DFT-r2SCAN gives TiPN₃ in Amm2 (remark: doubtful: it includes the strain energy of another functional's geometry) a formation energy of -0.93 eV/atom.

MACE-MPA-0 (machine-learned potential) predicts that TiNbGe₂ in Cmmm has a formation energy of -0.35 eV/atom.

DFT-PBE predicts that Ru₂CoNiSi₈ in R3m (remark: doubtful: it includes the strain energy of another functional's geometry) has a formation energy of -0.34 eV/atom.

DFT-PBEsol gives IrCu₂Al₃ in Fmm2 a formation energy of -0.26 eV/atom.

rev-vdW-DF2 predicts that SiTeI₂ in C2/m has a formation energy of -0.10 eV/atom.

MACE-MPA-0 (machine-learned potential) predicts that Th₂CoAu₃ in P6̄m2 has a formation energy of -0.48 eV/atom.

DFT (LDA) gives ScGaAlN₃ in I4mm (remark: doubtful: it includes the strain energy of another functional's geometry) a formation energy of -1.55 eV/atom.

PET-OMat-S (machine-learned potential) predicts that Ge2As2Te5 in P-3m1 (P-3m1 order with 0% unlike pairs) (remark: doubtful: it includes the strain energy of another functional's geometry) has a formation energy of -0.01 eV/atom.

BLYP predicts that Pd₃Nb₂S₈ in Pbam (remark: doubtful: it includes the strain energy of another functional's geometry) has a formation energy of -0.65 eV/atom.

DFT-PBEsol predicts that full-Heusler CrFe₂Si has a formation energy of -0.34 eV/atom.

PBE+D3(BJ) gives SnHfS2Se2 in P2/m a formation energy of -0.90 eV/atom.

DFT-PBE predicts that Mg4S2SeTe in Imma (Imma order with 46% unlike pairs) has a formation energy of -1.22 eV/atom.

DFT-PBE gives MgB₂C₂ in Pnnm (remark: doubtful: it includes the strain energy of another functional's geometry) a formation energy of -0.19 eV/atom.

PET-MAD-S 1.6 (machine-learned potential) predicts that SnSi₄C₃Ge₂ in R3m has a formation energy of 0.31 eV/atom.

PET-MAD-S 1.6 (machine-learned potential) gives SbGa₂AlN₄ in Pm a formation energy of -0.38 eV/atom.

DFT-PBE gives SiGa in Fm3̄m a formation energy of 0.32 eV/atom.